Simulation summary

PET-MAD-S 1.6 (machine-learned potential) gives Pb3HgTe4 [P4/mmm] a Hill-averaged shear modulus GH of 19.01 GPa, an E_VRH of 49.10 GPa, an elastic constant C11 of 65.58 GPa, an elastic constant C12 of 39.55 GPa, an elastic constant C13 of 16.58 GPa and an elastic constant C33 of 77.25 GPa.

TASK gives hexagonal Gd2O3 (+2.25% shear deformation between [1-100] and [0001]) a calculated band gap Eg of 5.03 eV. As measured, unstrained Gd2O3 (Ia-3) has a band gap of 5.3 eV (approximate).

GGA-PBEsol gives MgCdHg2Se4 [I-42m] (remark: doubtful: two programs disagree under PBEsol) a directionally averaged lattice thermal conductivity κL at room temperature of 1.157 W/(m·K), a κ_lat ⊥ c at room temperature of 1.283 W/(m·K), a c-axis phonon thermal conductivity κph at room temperature of 0.906 W/(m·K) and an orientation-averaged phonon thermal conductivity at room temperature for isotopically pure material of 1.164 W/(m·K).

HSE predicts that niobium indium aluminum carbide (Nb4InAlC2) [P-6m2, No. 187] has a N(E) within ~0.2 eV of EF of 0.355 states/eV per atom.

GGA-PBEsol gives Co4HfNbSi4 [Cmmm] (remark: doubtful: it relaxed to a cell whose proportions differ from the given one's by over 8%) a longitudinal acoustic velocity (polycrystalline average) of 6.773 km/s, a transverse sound velocity vt of the polycrystalline aggregate of 3.814 km/s and a Debye temperature from elastic constants of 541.1 K.

r²SCAN gives BaPd2Ag4 [I4/mmm] a heat of formation of -0.20 eV/atom.

r²SCAN predicts that intermetallic Au2Ag3 [C2/m, No. 12] (remark: without LO-TO splitting) has a highest-frequency Γ mode without LO–TO splitting of 147 cm⁻¹.

r²SCAN gives intermetallic Zr4W4Al3Ga [Amm2, No. 38] (lattice parameters set to Zr4Nb4Al3Ga values) (remark: without LO-TO splitting) a highest-frequency Γ mode without LO–TO splitting of 342 cm⁻¹.

GGA-PBEsol gives silver bismuth oxide (AgBiO2) [R-3m, No. 166] a highest zone-center phonon frequency of the computed cell of 550.5 cm⁻¹.

HLE17 predicts that iron niobium fluoride (FeNbF6) [Fm-3m, No. 225] has a N(E) within ~0.2 eV of EF of 0.759 states/eV per atom, a spin polarization near the Fermi level of -100 % and a largest local magnetic moment (spin contribution) of 3.771 μ_B.

HSE predicts that w-BN [P6_3mc, No. 186] (ε_[1-100] = +1.2%, uniaxial) has a calculated band gap Eg of 6.64 eV. Measurements on unstrained BN (phase not stated) find a band gap of 5.9 eV (298 K).

GGA-PBEsol predicts that copper aluminum selenide (CuAlSe2) [P4_2/m, No. 84] (biaxially strained by +2.25% in the (001) plane, cell otherwise fixed) (remark: without LO-TO splitting) has a highest-frequency Γ mode without LO–TO splitting of 426 cm⁻¹.

r²SCAN predicts that CsIF6 [R-3, No. 148] (-1% (10-10) biaxial strain) has an E(ε) − E(0) of 0.384 meV atom⁻¹ and a mean in-plane stress σ∥ (positive = tensile) of -0.331 GPa.

GGA-PBEsol predicts that ZnGeN2 [R-3m, No. 166] has a heat of formation of 0.06 eV/atom.

PET-OMAD-S (machine-learned potential) predicts that titanium molybdenum aluminum nitride (TiMo2AlN4) [P3m1, No. 156] has a heat of formation of -0.87 eV/atom.

SevenNet-l3i5 (machine-learned potential) predicts that MgHg3S2Te2 [Pm] has a cell volume per atom of 30.9 Å^3/atom.

HSE gives CdMg3S2Te2 [Pm] a calculated band gap Eg of 1.86 eV.

PET-OMAD-S (machine-learned potential) predicts that Al4NP3 [Amm2, No. 38] has a Hill-averaged shear modulus GH of 48.37 GPa, an E_VRH of 124.1 GPa, a Poisson's ratio from the Hill-averaged bulk and shear moduli of 0.283, a calculated Vickers hardness (empirical relation) of 7.304 GPa, a longitudinal acoustic velocity (polycrystalline average) of 7.917 km/s and a transverse sound velocity vt of the polycrystalline aggregate of 4.358 km/s.

GGA-PBEsol predicts that ordered Zr0.2Ti0.8C [I4/m, No. 87] (remark: without LO-TO splitting) has a highest-frequency Γ mode without LO–TO splitting of 692 cm⁻¹.

AM05 predicts that B3P2Sb [Imm2, No. 44] (pressure: 6 GPa) has a cell volume per atom of 13.1 Å^3/atom.

HISS gives CdBaPH [P6_3mc, No. 186] (lattice parameters set to BaCaPH values) a calculated smallest direct gap of 1.651 eV.

GGA-PBEsol predicts that zirconium tantalum niobium oxide (Zr2TaNb5O12) [P1, No. 1] (remark: doubtful) has an average electron effective mass of 2.11 m_e.

GGA-PBEsol gives Ti6Sn2O [P-3m1] a cell volume per atom of 15.6 Å^3/atom.

GGA-PBEsol predicts that YCaB2O6 [R-3, No. 148] (remark: doubtful: the average over energy may be far from the value at the Fermi level itself, and can even change the other way) has a N(E) within ~0.2 eV of EF of 0.703 states/eV per atom.

B3PW91 gives potassium magnesium hafnium telluride (K2MgHfTe4) [I-42m, No. 121] a calculated band gap Eg of 3.02 eV.

HISS gives tantalum silicide (Ta2Si) [I4/mcm, No. 140] (ε_[100] = -1.2%, uniaxial) (remark: without LO-TO splitting) a highest-frequency Γ mode without LO–TO splitting of 446 cm⁻¹.

r2SCAN+D3(BJ)-ATM predicts that potassium rhodium oxide (KRhO2) [P-3m1, No. 164] has a lowest optical phonon frequency at Γ (imaginary shown as negative) of 105.7 cm⁻¹, an average high-frequency dielectric constant of 5.606 and a mean long-wavelength refractive index of 2.368.

PET-MAD-S 1.6 (machine-learned potential) gives AlGa5Sb5As [P3m1, No. 156] a bulk modulus B0 of 53 GPa.

HSE12s gives ordered Mg0.75Zn0.25Pt [I4/mmm, No. 139] a calculated band gap Eg of 0.00 eV.

r²SCAN predicts that Rb2I2BrCl [Cm, No. 8] (superlattice with 1/1 periodicity) (remark: doubtful) has a hole effective mass (harmonic mean over directions) of 2.354 m_e.

HSE gives SnSi2 [C2/m] (on the lattice of GeSi2) a calculated band gap Eg of 0.48 eV.

r²SCAN gives intermetallic Zr2TiAu [P4_2/mmc, No. 131] an ab-plane electron-phonon resistivity at room temperature of 56.30 μΩ-cm, a phonon-limited resistivity along the c axis at room temperature of 58.13 μΩ-cm, a λep of 0.609 and a mean free path le of conduction electrons at room temperature of 3.369 nm.